Simulation summary

Within r2SCAN, orthorhombic Zr₃Ni₄Si₄ (Immm) is found to have an average volume of zirconium atoms by Bader partitioning of 13.3 Å³, an average volume of nickel atoms by Bader partitioning of 13.1 Å³ and an average volume of silicon atoms by Bader partitioning of 15.9 Å³.